Simulation summary

CH3CH2I(ads) → CH3CHI(ads) + H(ads) on Rh(111) at a Cl precoverage of 6.0 nm⁻², cell cross-section 1.01 nm^2 / RPBE//rev-vdW-DF2 (remark: the clean surface's value is doubtful) / energy of the transition state less that on the clean surface, both relative to the gas 1.16 eV
Hf0.25Zr0.75O2:Sr (Pca2₁, 6.25% cation-site substitution, 3.12% of O sites vacant for charge balance), zero pressure, one Zr23Hf7Sr2O62 SQS / r2SCAN+rVV10 (remark: not checked against measurements) / mean optical permittivity 4.85
bare (010) β-Ga2O3, Cl atom (bonded to Ga of the surface) of reacted AlCl3 (split into AlCl2 (on Ga and O) and Cl (on Ga)), adsorbed at an areal density of 0.73/nm² / PBEsol ΔSCF on r2SCAN+rVV10 geometries (remark: not checked against measurements; the surface is metastable, as it has a lower form; other products may be lower) / core-level Cl 2p3/2 binding-energy shift (relative to Cl bonded to Al in gaseous AlCl3) -2.15 eV
monoclinic hafnium oxide, C_O-Y_Hf, charge 0, spin 1/2, on the O site with 3 Hf at a mean 2.08 Å, about C1 symmetry, nucleus: O with 3 Hf at 2.04 to 2.13 Å, 2.71 Å from the atom with the most spin / HSE06 / principal ¹⁷O hyperfine value (smallest in size) -5.00 MHz / principal ¹⁷O hyperfine value (middle in size) -5.33 MHz / principal ¹⁷O hyperfine value (largest in size) -18.1 MHz / core-polarization part of the isotropic ¹⁷O hyperfine coupling 3.29 MHz
substitutional Sc on one Si site 4.4 Å below the Si-terminated (112) surface of tetragonal WSi2 / rev-vdW-DF2 (remark: this method missed its lab check on pure metals) / substitution energy (Sc taken from solid Sc, Si returned to solid Si) 0.92 eV
reaction Sc(N(CH3)2)3(g) + SiH4(g) → ScSi(s) + CH3NCH2(g) + 2 HCN(g) + 7/2 H2(g) + 2 CH4(g) / rev-vdW-DF2 (remark: this method missed its lab check, putting depositions too far uphill) / electronic reaction energy 2.81 eV / reaction free energy with each gas at 1 bar (200 °C) -1.97 eV / reaction free energy with each gas at 1 bar (300 °C) -2.82 eV / reaction free energy with each gas at 1 bar (400 °C) -3.67 eV
clean (10-10)-oriented AlN surface, Si atom (bonded to 3 H and N) of intact adsorbed SiH3(NiPr2), adsorbed at an areal density of 1.08/nm² / PBEsol ΔSCF on r2SCAN+rVV10 geometries (remark: not checked against measurements; at best metastable, as a reacted form is lower) / core-level Si 2p3/2 binding-energy shift (relative to Si bonded to 3 H and N in gaseous SiH3(NiPr2)) 0.38 eV
Zr substituting for one Ta atom at a depth of 4.6 Å in Ta(110) / r2SCAN+rVV10 on rescaled rev-vdW-DF2 geometries (remark: the same calculation in rev-vdW-DF2 missed its lab check on pure metals) / substitution energy (Zr taken from solid Zr, Ta returned to solid Ta) 0.56 eV
reaction Ni(dmap)* → Ni* + dmap* on Al/Ni-terminated NiAl(110) precovered with 5.3 Al(CH3) per nm², 0.94 nm² cell, dmap: 1-dimethylamino-2-propoxide / harmonic transition-state theory on r2SCAN+rVV10//rev-vdW-DF2 (remark: the same calculation in rev-vdW-DF2 missed its lab check on clean surfaces' barriers; the saddle has no imaginary mode on a rigid slab; a lower path may have been missed; DFT didn't follow the whole path) / log10 of the forward rate constant in s⁻¹ (200 °C) 6.9 / log10 of the forward rate constant in s⁻¹ (300 °C) 8.0 / log10 of the forward rate constant in s⁻¹ (400 °C) 8.7
quartz (silica) in P3221, C_O-Cu_i, net spin moment: 1 μB for charge -2, 0 μB for charge -3, metastable defect configuration for charge -3 / DD-r2SCAN (remark: one charge is never the lowest (negative U); an unsure charge correction; such values missed their lab check) / relaxation energy (charge -2, from the geometry of charge -3) 1.72 eV / Huang Rhys factor (charge -2, from the geometry of charge -3) 90 / effective phonon energy (charge -2, along the -2/-3 configuration coordinate) 16 meV / relaxation energy (charge -3, from the geometry of charge -2) 2.06 eV / Huang Rhys factor (charge -3, from the geometry of charge -2) 79 / effective phonon energy (charge -3, along the -2/-3 configuration coordinate) 23 meV
TaCl5-adsorbed hydroxylated wurtzite ZnO(0001) slab with 5.6 bridging OH/nm², coverage 0.92 per nm², reacted: split into TaCl4 (on O and Zn) and Cl (on Zn), 1 Ta-Cl bond opened / ωB97M-V//r2SCAN+rVV10 (remark: not checked against measurements; the slab has an unscreened polarization field; other products may be lower) / reactive adsorption energy from the gas (negative if exothermic) -5.14 eV
amorphous multicomponent oxide with In, Ga and Zn cations in a mole ratio of 2:1:1, O atom (bonded to 3 In and 1 Zn; 2.52 Å from the defect) at interstitial H (charge +1; as a hydroxyl; nearest metals Zn at 2.5 Å, In at 2.5 Å, Ga at 2.7 Å, In at 2.7 Å and In at 2.9 Å) / HSE06 on r2SCAN geometries (remark: such values missed their lab check; a learned potential made the glass; includes a lasting rearrangement of the glass) / quadrupole coupling C_Q of ¹⁷O 1.81 MHz
Si(100)-(2×1), with one Cl on each dimer atom, etch step (*Si)2(*SiCl)Si• + PF5(g) → (*Si)2(*SiCl)SiF + PF4(g) (the dangling bond taking F from PF5), 1.18 nm² cell / HSE06-D3(BJ)//r2SCAN+rVV10 (remark: not checked against measurements) / adsorption energy before reaction (negative if bound) -0.25 eV / reaction energy (from the separated reactants to the separated products) -0.10 eV / reaction energy (from the separated reactants to the adsorbed products, before desorption) -0.36 eV / desorption energy of the gaseous product 0.26 eV
[Hf(C6H8N3O2)(OH)3(H2O)] in water, capped octahedral, singlet, ligand bound by 1 amine N, 1 carboxyl O and 1 ring N, protonated at ring N; ligand, in any protonation state: L-histidinate / B3LYP-D4/C-PCM with no outer waters / O-H bond length of the most positive H 0.972 Å / zero-point energy 563.5 kJ/mol / coordination number of Hf 7
(0001)-oriented α-Al2O3 with its surface hydroxylated to 15.3 bridging OH per nm², O atom (in a molecule with no bond to the surface; bonded to C; accepting 2 H bonds from O) of intact adsorbed EtCOOH, adsorbed at an areal density of 0.73/nm² / HSE06 ΔSCF on r2SCAN+rVV10 geometries / core-level O 1s binding energy (from the vacuum level of the adsorbate-free surface, calibrated to one measured line) 536.53 eV / core-level O 1s binding-energy shift (relative to the substrate's own line) 2.38 eV
amorphous InGaZnO4 with 6.9 OH per nm², loss peak (mostly the O-H stretch of hydrogen-bonded OH bonded to Ga and In) in the infrared difference spectrum (after less before, reacting groups only, field normal to the surface, 20 cm-1 line width) of the step O-MoO2Cl* + H2O → O-MoO2(OH)* + HCl (earlier: MoO2Cl2 binds at O-H and loses Cl as HCl), 1.2 nm² cell / r2SCAN+rVV10 (remark: such values missed their lab check in r2SCAN+rVV10; one small patch, and a learned potential made the glass; the product may have lower forms) / harmonic wavenumber 3372 cm-1
amorphous multicomponent oxide with In, Ga and Zn cations in a mole ratio of 2:1:2, O atom (bonded to 3 In; 3.48 Å from the defect) at an O vacancy holding one H (charge -1; as H on metal; the missing O was bonded to 1 In, 1 Ga and 1 Zn; nearest metals Ga at 1.5 Å, Zn at 1.9 Å, In at 2.0 Å, Zn at 3.4 Å and Zn at 3.7 Å) / r2SCAN (remark: not checked against measurements; a learned potential made the glass; it may ionize in a larger cell; metals trap two of the electrons, and in HSE06 such forms are almost never as stable as charge +1; without the cell's charged background, about 0.2 eV higher per unit of positive charge; with the core hole its sign may differ) / initial-state O 1s binding-energy shift (relative to its element's mean in the defect-free film) -0.78 eV / initial-state O 1s binding-energy shift (relative to the same atom without the defect) -0.08 eV
amorphous multicomponent oxide with In, Ga and Zn cations in a mole ratio of 1:3:2, O atom (bonded to 1 In, 1 Ga and 2 Zn; 3.62 Å from the defect) at an O vacancy holding two H (charge +2; as one H on metal and a hydroxyl; the missing O was bonded to 1 Ga and 3 Zn; nearest metals Zn at 1.8 Å, Zn at 1.9 Å, Ga at 2.2 Å, Zn at 2.9 Å and Ga at 3.3 Å) / r2SCAN (remark: such values missed their lab check; a learned potential made the glass) / quadrupole coupling C_Q of ¹⁷O -1.61 MHz / field-gradient asymmetry η 0.87
amorphous multicomponent oxide with In, Ga and Zn cations in a mole ratio of 3:2:1, O atom (neighbours Ga at 1.91 Å (which has 5 O), In at 2.19 Å (6 O), In at 2.20 Å (5 O), In at 2.23 Å (5 O); 2.5 Å from the defect) at interstitial H (charge -1; as H on metal; nearest metals In at 1.8 Å, In at 2.2 Å, Zn at 2.8 Å, In at 3.2 Å and Ga at 3.4 Å) / r2SCAN (remark: such values missed their lab check; a learned potential made the glass; usually not the lowest form at this charge) / quadrupole coupling C_Q of ¹⁷O -1.62 MHz / field-gradient asymmetry η 0.45
reaction H2* + Cl* → HCl* + H* on Al-terminated Al3Ti(110) precovered with 11.4 Cl per nm², cell cross-section 1.4 nm^2 / harmonic transition-state theory on RPBE//rev-vdW-DF2 (remark: the surface itself rearranges; an adsorbed state may be short-lived; the layer rearranges into a lower form than its reference; the layer has a lower arrangement that the search missed; the barrier may be far too high, as the path may not begin at the reactant's lowest pose; the layer rearranges into a higher form than its reference, and a lower one may exist; may include a further rebuilding of the surface; a lower path, on which other bonds change too, may exist; a lower path may have been missed) / log10 of the forward rate constant in s⁻¹ (200 °C, per site at unit coverages) -20.1 / log10 of the forward rate constant in s⁻¹ (300 °C, per site at unit coverages) -15.0 / log10 of the forward rate constant in s⁻¹ (400 °C, per site at unit coverages) -11.5
hexagonal lanthanum oxide in P-3m1, Co_La, M_tot = 2 μ_B at q = -2, M_tot = 1 μ_B at q = -3 / HSE06 (remark: it has rearranged away from the named sites; a lower electronic state was found; such values missed their lab check) / relaxation energy (charge -2, from the geometry of charge -3) 1.10 eV / Huang Rhys factor (charge -2, from the geometry of charge -3) 39 / effective phonon energy (charge -2, along the -2/-3 configuration coordinate) 23 meV / relaxation energy (charge -3, from the geometry of charge -2) 1.02 eV / Huang Rhys factor (charge -3, from the geometry of charge -2) 33 / effective phonon energy (charge -3, along the -2/-3 configuration coordinate) 25 meV
O vacancy with added NH near the interface of SiO2 on Si(001) (model 2), in the amorphous SiO2, 0.2 Å away from interface 1 / HSE06 (remark: one site in one model; the passivant doesn't stay bonded at the defect) / net spin moment (charge state -2) 0.00 μB
SiH2Cl2* → SiH2Cl* + Cl* on the Si-terminated NbSi2(10-12) surface with 7.8 CH3O/nm² preadsorbed, cell cross-section 1.53 nm^2 / harmonic transition-state theory on optB88-vdW//rev-vdW-DF2 (remark: the same calculation in rev-vdW-DF2 missed its lab check on clean surfaces' barriers; the surface itself rearranges; an adsorbed state may be short-lived; it may split as it lands; the layer rearranges into a higher form than its reference, and a lower one may exist; only an estimate, as no saddle converged; further bonds break past the saddle) / log10 of the forward rate constant in s⁻¹ (200 °C) -7.1 / log10 of the forward rate constant in s⁻¹ (300 °C) -4.1 / log10 of the forward rate constant in s⁻¹ (400 °C) -1.9
Si2N2O in Cmc21, Bi on Si's site, net spin 1 μB at charge 0 and 0 μB at charge -1 / r2SCAN (remark: such values missed their lab check) / emission width at 0 K (electron capture at charge 0) 0.46 eV / emission width at 0 K (hole capture at charge -1) 0.48 eV